First-principles data

crystal, space group, system, theory, result
SnGaCuS₄, "I4̄, no. 82", -, "the study of doping limits (r2SCAN, against HSE06's band edges)", n-type doping limit below the conduction band minimum 0.60 eV; p-type pinning level E_pin − E_VBM 0.54 eV
TbHf2Co9, R-3m, (11-26) surface, r²SCAN, surface energy 2.22 J m-2
Sb₃Se₂, "C2/m, no. 12", -, HSE, calculated smallest valence-to-conduction band separation at the same k-point 0.57 eV
pyrochlore yttrium iridate, -, -, GGA-PBEsol, ΔH_f -2.16 eV per atom